First-principles data

[DFT-r2SCAN] Ba4Sr5B6N12 (space group P-43m), (321) surface: surface energy σ = 0.9 J m-2
[DFT-r2SCAN] Nb3Co4Be7B (space group Fm-3m, cubic): volume per atom = 10 Å^3/atom
[DFT-r2SCAN] Fe2SiB2 (space group Cmmm), (061) surface: surface energy σ = 1.4 J m-2
[DFT-r2SCAN] Zr5Al3C(0001) surface (space group P6_3/mcm, hexagonal): surface energy σ = 1.9 J m-2
[DFT-r2SCAN] Dy2Ru2BeSi3 (space group Amm2, orthorhombic), neutral vacancy on the Dy sublattice (V_{Dy}), Dy-rich: formation energy = 4.6 eV
[DFT-HSE06] TiO2 (space group Pmmn): calculated energy gap = 4.7 eV; vs experimental value: TiO2 (phase not stated): band gap 3.1 eV (approximate)
[DFT-r2SCAN] LaY3Hf2Ta2N10 (space group P1): formation energy from the elements = -1.7 eV/atom
[HSE06 with spin-orbit coupling] Zn3BeTe4 (space group P6_3mc, hexagonal): offset of the lowest direct bandgap above the fundamental bandgap (HSE06 hybrid functional with spin–orbit interaction) = 0.00 eV, HSE06 band gap reduction due to spin-orbit coupling = 0.32 eV
[DFT-HSE06] Cu2GeO3 (space group P63/m): calculated energy gap = 1.8 eV
[DFT-r2SCAN] KBa3Sr4Ir4Ta4O24 (space group P-42m): energy above the lowest-energy combination of other phases = 21 meV atom⁻¹, DOS at EF = 0.34 per eV per atom
[DFT-r2SCAN] K3WO5 (space group R-3m, rhombohedral): calculated energy gap = 1.7 eV
[DFT-HSE06] magnesium indium telluride (space group R-3m, rhombohedral): calculated energy gap = 0.9 eV